Computed values

Formula	Space group	Case	Theory	Remark	Result
amorphous InGaZnO4 quenched at 270 K/ps	-	O atom (bonded to 1 In and 2 Ga; 3.28 Å from the defect) at an O vacancy (charge 0; the missing O was bonded to 2 In, 1 Ga and 1 Zn; nearest metals Ga at 1.6 Å, In at 1.9 Å, Zn at 2.0 Å, In at 2.3 Å and In at 3.6 Å)	HSE06 on r²SCAN geometries	such values missed their lab check; a learned potential made the glass	¹⁷O NMR quadrupolar coupling parameter C_Q 4.42 MHz
elementary step cyclo[C(CH(CH3)2)CH2CH2C(CH3)CHCH]* -> cyclo[C(CH(CH3)2)CHCH2C(CH3)CHCH]* + H* on the Ru(0001) surface	-	-	harmonic transition-state theory on RPBE//rev-vdW-DF2	-	log10 of the forward rate coefficient in s⁻¹ at 200 °C 10.4; log10 of the forward rate coefficient in s⁻¹ at 300 °C 11.0; log10 of the forward rate coefficient in s⁻¹ at 400 °C 11.4; log10 of the reverse rate coefficient in s⁻¹ per surface site at 300 °C, for unit coverages of the reacting species 4.3; log₁₀ of the surface reaction probability per collision from the gas phase at 300 °C -8.2
NiAl	Pm-3m	(5 -1 1) surface, unreconstructed, vicinal to Al-ended (100), second lowest-energy edge termination in PBEsol at midway chemical potentials, whose least coordinated atom is Al with 6 neighbours, stoichiometric	r²SCAN+rVV10 on rescaled PBEsol geometries	not checked against measurements	surface energy σ (chemical potentials midway between the pure elements' limits) 2.44 J/m2
reactant complex (RC) of the oxidative addition RhCl(CO)(g) + N2H4(g) → Rh(NH2)2Cl(CO)(g)	-	2S+1 = 3	ωB97X-D3(BJ)	-	ΔS(298 K, 1 bar) relative to separated reactants -135.4 J/(mol K); net charge of the first reactant fragment from Hirshfeld population analysis -0.16 e; α minus β electron population on the first reactant's atoms 1.89
amorphous Ga2O3	-	Ga atom (bonded to 4 O; 3.50 Å from the defect) at interstitial H (charge -1; as a hydroxyl; nearest metals Ga at 2.4 Å, Ga at 2.4 Å, Ga at 2.8 Å, Ga at 3.2 Å and Ga at 3.4 Å)	r²SCAN	not checked against measurements; a learned potential made the glass; metals trap two of the electrons, and in HSE06 such forms are almost never as stable as charge +1; includes a lasting rearrangement of the glass; without the cell's charged background, about 0.2 eV higher per unit of positive charge; with the core hole its sign may differ	initial-state gallium 1s core-electron binding energy minus its mean value in the film without defects -0.18 eV; change in the atom's initial-state Ga 1s binding energy on introducing the defect -0.16 eV
the gas-phase dissociative electron attachment e⁻ + InH2Cl → InHCl + H⁻	-	-	PBE0-D3(BJ)//ωB97X-D3(BJ)	not checked against measurements	thermochemical onset at 0 K 2.21 eV
pseudomorphic V on Au(110)	-	-	r²SCAN+rVV10	this method missed its lab check on wetting	ΔE_f (ML 1) per atom vs. unstrained bulk metal, negative for wetting 0.50 eV; differential formation energy per atom of monolayer 2 (reference: unstrained bulk metal) 0.70 eV; differential formation energy per atom of monolayer 3 (reference: unstrained bulk metal) -0.20 eV; areal energy cost of depositing the first monolayer from the bulk metal (negative if favorable) 0.67 J/m2; first-layer binding energy per atom with respect to isolated gas-phase atoms (positive if bound) 4.41 eV; energy per film atom to move the first monolayer from on top of the substrate to just below its top layer -0.43 eV
Ba2NaO	Cmme	crystal structure from r2SCAN, cell edges a, c, b in order of increasing length	PBEsol + Boltzmann transport with a constant mean free path	the same calculation in r2SCAN missed its lab check; without dispersion, so weakly bound layers or chains may lie too far apart	apparent Hall density at T = 295 K based on the magnitude of the average R_H 2.45 ×10²² cm⁻³; Hall mobility per nm of mean free path at 295 K 0.639 cm²/(V s)